Task: estimate the r²SCAN on HSE06 geometries result for C on O's site next to F on O's site in monoclinic ZrO2 (space group P21/c) (charge 0, spin 1/2, on the O site with 4 Zr at a mean 2.21 Å and the O site with 3 Zr at a mean 2.09 Å, about C1 symmetry, nucleus: Zr with 6 O at 2.07 to 2.33 Å and 1 C at 2.20 Å, 2.2 Å from the atom with the most spin) (remark: this charge is never the stable one; the sign means little, as η is near 1).
Answer: CQ(⁹¹Zr) -30.0 MHz

Task: estimate the r²SCAN on HSE06 geometries result for a gallium–tungsten defect pair (Ga_{Hf}–W_{Hf}) in ordered Hf₀.₅Zr₀.₅O₂ (space group #7) (polar orthorhombic phase, Hf and Zr in alternate (001) planes, charge 0, spin 1/2, about C1 symmetry, nucleus: Zr with 7 O at 2.06 to 2.27 Å, 3.39 Å from the atom with the most spin) (remark: not checked against measurements).
Answer: CQ(⁹¹Zr) 30.6 MHz